Calculated properties

Within PET-MAD-S 1.6 (machine-learned potential), L21 TaNi2Al (+0.5% biaxial strain in the (001) plane) (remark: without LO-TO splitting) is found to have a highest Γ-point phonon frequency of 293 cm-1. Within PET-OMat-S (machine-learned potential), trigonal La3Te2S in P-3m1, trigonal is found to have an incompressibility of 59 GPa. rhombohedral In2Al3As4Bi in R3m, rhombohedral was studied in DFT (r2SCAN), where its cell volume per atom equals 26.8 A^3/atom. HfNi5 in Cmmm (+3% biaxial strain in the (100) plane, other dimensions held) was studied in DFT (r2SCAN), where its mean nearest-neighbor separation equals 2.532 Å, its shortest Hf–neighbor distance in the first coordination shell equals 2.620 Å and its longest center-to-vertex distance in the Hf coordination polyhedron equals 2.692 Å. LiSiNO in Pmmn was studied in hybrid DFT (HSE06), where its calculated lowest direct band-gap energy E_dir equals 5.606 eV. Pt7Au in Fm-3m was studied in EAM (force field), where its incompressibility equals 267 GPa. Within HISS, monoclinic Zn3Al in C2/m, monoclinic (+2% biaxial strain in the (010) plane, other dimensions held) is found to have a N(E) within ~0.2 eV of E_F of 0.255 states/eV per atom, a Fermi-surface average of v_F of 15.02 10⁵ m/s and an average in-plane stress (tensile positive) of 3.110 GPa. Within DFT (r2SCAN), AlB5P5As in Pm is found to have a frequency of the lowest Γ-point optical mode (negative values denote imaginary frequencies) of 68.93 cm-1.